Computed values

With phonons alone in r²SCAN, at 300 K, we obtain for ordered Hf0.5Ti0.5Ru in Fm-3m, No. 225 an electron mean free path λ at 300 K (r2SCAN) of 50.0 nm.
With a learned potential, at 300 K with vibrations, on a structure that the potential relaxed and DFT didn't, we obtain for Zn3Ag4Tm2 in C2/m, No. 12 a volume at 300 K from a machine-learned potential including vibrational effects of 18.31 Å³ per atom.
Calculations on BiRh2As in Pmn2_1, No. 31 with DFT (PBEsol) yield a total magnetic moment per atom of 0.00 μB per atom.
Calculations on ZnB2S4 in I-4, No. 82 with DFT (r2SCAN) yield a ρ_calc of 3.25 g/cc and a cohesive energy of 4.27 eV per atom.
Calculations on Li7BaZn2 in R3m with DFT (r2SCAN) yield a ρ_calc of 2.35 g/cc, a cohesive energy of 1.63 eV per atom and a D(EF) of 0.543 per eV per atom.
Calculations on Zn4NaP3 in R-3m, No. 166 with hybrid DFT (HSE06) yield a calculated Eg of 1.15 eV.
Calculations on Fr2PoO3 in P2_1/c, No. 14 with DFT (r2SCAN) yield a calculated minimum direct band gap of 3.57 eV.
With DFT (r2SCAN), we obtain for Al2Fe2Y in I4/mmm, No. 139 a largest atom-resolved magnetic moment of 2.36 μB, a μ_0M_s of 0.00 T, a modulus of the electron spin polarization P(EF) of 0.0 % and an energy of the lowest non-ferromagnetic order relative to the ferromagnetic state of -57 meV per magnetic atom.
With r²SCAN+rVV10, we obtain for Os2ScSi2 in I4/mmm, No. 139 a cell volume per atom of 15.8 Å³ per atom.
With r²SCAN, of the electrons alone, at long wavelengths, we obtain for Ge3SiAs4Se4 in Pnn2 a birefringence of 0.429 and a refractive index n of 2.906.
With at 0 K, r²SCAN+rVV10, we obtain for Al2YAsSe6 in Pc, No. 7 a largest clamped electro-optic coefficient of 1.94 pm/V, a clamped n³r along the optimal direction of 33.2 pm/V and a highest ratio of constant-strain n³r to relative permittivity along the field of 2.53 pm/V.
With r²SCAN, of the electrons alone, at long wavelengths, we obtain for MgLiSCl in Pmn2_1, No. 31 a refractive index n of 1.741 and a birefringence of 0.057.
Calculations on Pd2Mg3Ca in P6/mmm, No. 191 (wavelength: 532, thickness: 10) with DFT (PBEsol) yield a colour coordinate b* of 23, a chroma of 23, a solar absorptivity of a planar surface of 26 %, a luminous transmittance in daylight (10 nm film) of 57 %, a width of the hyperbolic energy window of 0.00 eV and an absolute reflectance anisotropy between polarizations at 532 nm of 25 points.
Calculations on AlIn2NaF6 in Fm-3m, No. 225 with hybrid DFT (HSE06) (remark: without LO-TO splitting) yield a highest-frequency Γ mode without LO–TO splitting of 540 1/cm.
With r²SCAN+rVV10, we obtain for CsYbBr3 in Pm-3m a cell volume per atom of 36.1 Å³ per atom.
Calculations on Hg3AgCsO4 in P-42m, No. 111 (temperature: 300) with DFT (r2SCAN) yield a proportion of heat-carrying phonon scattering due to four-phonon interactions in an r2SCAN BTE calculation at 300 K of 22 % and a phonon mean free path at 50% cumulative lattice thermal conductivity at 300 K (BTE, r2SCAN) of 4.6 nm.